Crystal	Symmetry	System	Method	Remark	Result	measured
K₂CaC₂O₆	R3̄m	biaxial ε∥ = +3%, (0001) plane	HSE06@PBE	-	computed lowest direct bandgap 6.350 eV	-
ordered WSe₁.₅Te₀.₅	Pmn2₁	-	PBE+D3(BJ)	doubtful	hole effective mass (harmonic mean over directions) 0.938 m_e	-
Ti₂N₂O	Cmc2₁	-	r²SCAN	-	shear modulus (VRH average) 31.02 GPa; isotropic Young's modulus in the Voigt–Reuss–Hill (VRH) scheme 83.98 GPa; νH 0.354; aggregate compressional wave velocity VP 6.950 km s⁻¹; polycrystalline transverse sound velocity 3.306 km s⁻¹	-
BiSbSTe₂	R3m	biaxial ε∥ = -2%, (0001) plane	PBE+D3(BJ)	-	εzz (z normal to the (0001) plane) 2.187 %	-
V₄P₂O	P6̄m2	-	PET-OMat-S (machine-learned potential)	without LO-TO splitting	maximum zone-center phonon frequency (no LO-TO splitting) 559 1/cm	-
CSi₃O₈	Cmmm	-	MACE-MPA-0 (machine-learned potential)	without LO-TO splitting	maximum zone-center phonon frequency (no LO-TO splitting) 937 1/cm	-
MgO	-	-	PBE+D3(BJ)	-	calculated density 3.602 g/cm³; a 4.204 angstrom	density = 3.6 g/cm³ (periclase, 298 K), a = 4.211 Å (periclase, powder, from sulfate calcined at 1200-1500 C, 30 nm crystallites)
Be₃ZnO₄	Pm	-	GGA-PBEsol	-	V/N 8.0 Å³ per atom	-
HfSiO₄	Cmmm	-	PET-OMat-S (machine-learned potential)	-	lowest q = 0 optical phonon frequency ν_opt (minus sign if imaginary) 147.8 1/cm	-
AlCoPtNi	Pmmm	+2% [001] uniaxial strain, lateral dimensions fixed	PET-OMat-S (machine-learned potential)	-	elastic strain energy 3.515 meV/atom; uniaxial stress (+ tensile, − compressive) 4.336 GPa	-
Li₂MnF₆	P3̄1c	-	GGA-PBEsol	-	magnetic moment 0.33 μ_B/atom	-
ordered Sc₀.₇₅Al₀.₂₅N	R3̄m	-	GGA-PBEsol	without LO-TO splitting	maximum zone-center phonon frequency (no LO-TO splitting) 696 1/cm	-
jacutingaite (Pt₂HgSe₃)	-	-	GGA-PBE	-	formation enthalpy -0.36 eV atom⁻¹	-
Pb4C3Ge	P-43m	-	PW91	doubtful: it includes the strain energy of another functional's geometry	formation enthalpy 1.26 eV atom⁻¹	-
AuInTe₂	-	2D sheet	GGA-PBE	-	lowest q = 0 optical phonon frequency ν_opt (minus sign if imaginary) 22.67 1/cm	-
ordered InSe₀.₅S₀.₅	P3m1	pressurized to 3 GPa	PBE+D3(BJ)	-	computed VBM–CBM gap 0.62 eV	-
BaZrAl₄Ge₄	P2/m	biaxially strained by -1.5% in the (001) plane, cell otherwise fixed	GGA-PBE	doubtful	elastic strain energy 5.012 meV/atom	-
Fe2VAs3	Pm	-	GGA-PBE	-	max. atomic spin moment ms 1.700 μ_B	-
Y₂InGaS₆	P6̄m2	-	LDA	-	formation enthalpy -1.40 eV atom⁻¹	-
Ag₃Cu₃Al₂	Pm	constrained to the Ag₃Cu₃Sn₂ lattice	LDA	-	density of electronic states g(E) within roughly 0.2 eV on either side of the Fermi level 0.326 states/eV per atom	-
Ga₃AsSb₂	P3m1	-	PET-OMAD-S (machine-learned potential)	-	shear modulus (VRH average) 29.37 GPa; isotropic Young's modulus in the Voigt–Reuss–Hill (VRH) scheme 74.16 GPa; C11 93.50 GPa; C12 37.22 GPa; C13 22.90 GPa; C33 115.9 GPa	-
LaBi₂AlO₆	R3	-	GGA-PBEsol	doubtful: it includes the strain energy of another functional's geometry	formation enthalpy -2.03 eV atom⁻¹	-
NaBi2NbO6	P4mm	-	GW (G0W0 from PBE)	-	computed lowest direct bandgap 2.739 eV	-
ordered Sn₀.₅Ge₀.₅	P6̄m2	biaxial ε∥ = +3%, (112̄0) plane	GFN1-xTB (tight binding)	-	V/N 29.2 Å³ per atom	-
GeSi₂	P3̄m1	biaxially strained by +3.6% in the (0001) plane, cell otherwise fixed	GFN1-xTB (tight binding)	-	computed lowest direct bandgap 1.046 eV	-
BaPd₂Sb₂	P4/mmm	-	PET-OMat-S (machine-learned potential)	-	lowest q = 0 optical phonon frequency ν_opt (minus sign if imaginary) 46.47 1/cm	-
LuPdIn	P6̄2m	biaxial ε∥ = -1%, (0001) plane	r²SCAN	-	a 7.550 angstrom; c-axis lattice parameter 3.759 angstrom; calculated density 10.64 g/cm³; nearest-neighbor distance averaged over all atoms 2.828 angstrom; minimum distance from In to its nearest neighbors 2.730 angstrom; longest center-to-vertex distance in the In coordination polyhedron 2.824 angstrom	unstrained LuPdIn (Fe2P type, P-62m): a = 7.629, c = 3.684 Å
LaAg2	P6/mmm	on the lattice of LaZn2	r²SCAN	-	nearest-neighbor distance averaged over all atoms 2.852 angstrom; mean distance between the silver site and the 3 closest atoms 2.655 angstrom	-
WReS₄	P6̄m2	-	rev-vdW-DF2	-	density of electronic states g(E) within roughly 0.2 eV on either side of the Fermi level 0.575 states/eV per atom; spin polarisation near the Fermi level 12.02 %; max. atomic spin moment ms 0.312 μ_B	-
MgGeSi₂N₄	I4̄	pressurized to 4 GPa	LDA	doubtful	density of electronic states g(E) within roughly 0.2 eV on either side of the Fermi level 0.043 states/eV per atom	-
Hf₅C₂N₃	R3̄m	biaxial ε∥ = -1.2%, (0001) plane	MACE-MPA-0 (machine-learned potential)	-	elastic strain energy 6.145 meV/atom; avg. in-plane stress (+ = tension) -6.979 GPa	-
Cr7MnO12	R-3	-	PBE+U	-	formation enthalpy -2.11 eV atom⁻¹	-